First-principles data

With GGA-PBEsol, we obtain for RuPt [P4/mmm] a density of 17.41 g/cm³, a mean distance to the nearest neighbour of 2.700 Å, a mean distance from Pt to its 12 nearest neighbours of 2.713 Å and a mean distance from Ru to its 12 nearest neighbours of 2.713 Å.
Calculations on SiGeO4 [I41/a] with r2SCAN+D3(BJ) yield a density of 4.165 g/cm³, a mean distance to the nearest neighbour of 1.661 Å, a lattice constant a of 4.127 Å, a lattice constant c of 15.42 Å and a mean distance from the O site to its 2 nearest neighbours of 1.702 Å.
With r²SCAN, we obtain for YSc3Zn4 [P4/mmm] a density of 5.160 g/cm³, a mean distance to the nearest neighbour of 2.906 Å, a lattice constant a of 4.791 Å, a lattice constant c of 6.804 Å and a mean distance from the Zn site to its 14 nearest neighbours of 3.134 Å.
With r²SCAN, we obtain for BeZn3Se4 [P-4m2] a density of 5.080 g/cm³, a mean distance to the nearest neighbour of 2.382 Å, a lattice constant a of 3.906 Å, a lattice constant c of 11.16 Å and a mean distance from the Se site to its 4 nearest neighbours of 2.402 Å.
Calculations on SnSe3 [P4/mmm] with r²SCAN yield a density of 6.012 g/cm³, a mean distance to the nearest neighbour of 2.876 Å, a lattice constant a of 4.068 Å, a lattice constant c of 5.937 Å and a mean distance from the Se site to its 6 nearest neighbours of 2.907 Å.
Calculations on Cu3AgSi2Se6 [P1] with HSE yield a density of 5.209 g/cm³, a mean distance to the nearest neighbour of 2.333 Å, a lattice constant a of 6.481 Å, a lattice constant b of 6.834 Å, a lattice constant c of 6.848 Å and a mean distance from Cu to its 4 nearest neighbours of 2.450 Å.
Calculations on Mg2ScPb [P4/mmm] with r²SCAN yield a density of 5.548 g/cm³, a mean distance to the nearest neighbour of 3.122 Å, a lattice constant a of 4.415 Å, a lattice constant c of 4.619 Å and a mean distance from the Pb site to its 12 nearest neighbours of 3.170 Å.
With r²SCAN, we obtain for Ir2PdGe3 [P4/mmm] a density of 13.21 g/cm³, a mean distance to the nearest neighbour of 2.680 Å, a lattice constant a of 2.937 Å, a lattice constant c of 10.33 Å and a mean distance from the Ge site to its first shell of neighbours of 2.808 Å.
With r²SCAN, we obtain for SiO2 [Pbca] a density of 4.139 g/cm³, a mean distance to the nearest neighbour of 1.754 Å, a lattice constant a of 4.674 Å, a lattice constant b of 8.276 Å, a lattice constant c of 4.985 Å and a mean distance from the Si site to its 6 nearest neighbours of 1.775 Å. Experimentally, SiO2 (hexagonal quartz-like) has a density of 2.65 g/cm³.
Calculations on Sb2BiPTe2Se4 [Cm] with r2SCAN+D3(BJ) yield a density of 6.059 g/cm³, a mean distance to the nearest neighbour of 2.652 Å, a lattice constant a of 14.24 Å, a lattice constant b of 4.038 Å, a lattice constant c of 10.13 Å and a β of the conventional cell of 96.94 °.
With r²SCAN, we obtain for Be3Cd3SeTe5 [P3m1] a density of 5.391 g/cm³, a mean distance to the nearest neighbour of 2.550 Å, a lattice constant a of 4.230 Å, a lattice constant c of 21.50 Å and a mean distance from the Be site to its 4 nearest neighbours of 2.516 Å.
With HSE, we obtain for CdPb3Se3Te [R3m] a density of 6.923 g/cm³, a mean distance to the nearest neighbour of 2.746 Å, a lattice constant a of 10.20 Å, a lattice constant c of 8.772 Å and a mean distance from the Pb site to its 4 nearest neighbours of 3.032 Å.
Calculations on Ti4SbN2S [P-6m2] with r²SCAN yield a density of 5.822 g/cm³, a mean distance to the nearest neighbour of 2.264 Å, a lattice constant a of 3.226 Å, a lattice constant c of 11.82 Å and a mean distance from the Sb site to its 6 nearest neighbours of 2.852 Å.
Calculations on RuCd2 [I4/mcm] with r²SCAN yield a density of 9.401 g/cm³, a mean distance to the nearest neighbour of 2.709 Å, a lattice constant a of 6.878 Å, a lattice constant c of 4.867 Å and a mean distance from the Cd site to its 15 nearest neighbours of 3.220 Å.
With GGA-PBEsol, we obtain for Pt5Au [P-62m] a density of 21.03 g/cm³, a mean distance to the nearest neighbour of 2.742 Å, a lattice constant a of 4.776 Å, a lattice constant c of 4.686 Å and a mean distance from the Au site to its 12 nearest neighbours of 2.805 Å.
Calculations on TaNi2Cu [I4/mmm] with r²SCAN yield a density of 12.16 g/cm³, a mean distance to the nearest neighbour of 2.579 Å, a lattice constant a of 3.716 Å, a lattice constant c of 7.154 Å and a mean distance from the Ta site to its 12 nearest neighbours of 2.595 Å.